Calculated properties

With PBEsol+DMFT, we obtain for the point defect $\mathrm{V_{Mn}}^{0}$ (site 2 of 2) in MnNa$_{2}$Se$_{4}$Si [P$\bar{4}$] (supercell size: 32 atoms) a largest lasting moment of a d shell in the paramagnet of 4.813 μB and a largest instantaneous moment of a d shell of 4.832 μB.
With PBEsol+DMFT, we obtain for the (110) surface of Fe2Ir3Zn [P4/mmm] (5.7 Å film) a largest lasting moment of a d shell in the paramagnet of 2.369 μB and a largest instantaneous moment of a d shell of 2.695 μB.